4H-SiC in P63mc, W on C's site, 4H polytype, hexagonal (h) C site, charge +2, W relaxed off the site, like an interstitial beside a vacancy by PBEsol (remark: from a small supercell, whose images affect the defect strongly) → W–C distance for the 2 nearest C atoms among the neighbors of W and of its initial site 2.22 angstrom, W–C stretching force constant for the 2 nearest C atoms among the neighbors of W and of its initial site 10.2 eV/Å², minimum tungsten–silicon separation within the combined coordination environment of W and its starting site 2.23 angstrom, W–Si stretching force constant for the nearest Si among the neighbors of W and of its initial site 20.2 eV/Å², d(W–Si) for the 2nd–3rd closest Si neighboring W or its starting site 2.33 angstrom, W–Si bond-stretching force constant k (2nd–3rd closest Si among the neighbours of W and of its original site) 13.3 eV/Å²